Calculated properties

Within r2SCAN+rVV10, LiInTe2 [Pmc21] is found to have a min ω<sub>opt</sub>(Γ) of 29 cm^-1 and a highest zone-centre vibrational frequency including the LO shift of 349 cm^-1. monoclinic LaGdCuTiO<sub>6</sub> [P2<sub>1</sub>/m] was studied in r2SCAN+U, where its min ω<sub>opt</sub>(Γ) equals 78 cm^-1. Within r2SCAN+U, FeScF5 [C2/c] is found to have a min ω<sub>opt</sub>(Γ) of 46 cm^-1. GdB3O6 [P-6c2] was studied in r²SCAN, where its min ω<sub>opt</sub>(Γ) equals -35 cm^-1. orthorhombic HfTi<sub>3</sub>N<sub>5</sub> [Cmcm] was studied in r²SCAN, where its min ω<sub>opt</sub>(Γ) equals 91 cm^-1 and its maximum zone-center phonon frequency without the nonanalytic correction equals 695 cm^-1. FeRh3O6 [R3] was studied in r2SCAN+U, where its min ω<sub>opt</sub>(Γ) equals 185 cm^-1. Within r²SCAN, rhombohedral Gd<sub>9</sub>Ti<sub>6</sub>NbO<sub>28</sub> [R-3m] is found to have a min ω<sub>opt</sub>(Γ) of -76 cm^-1. Fe2MoO6 [Pbcn] was studied in r2SCAN+U, where its min ω<sub>opt</sub>(Γ) equals -33 cm^-1.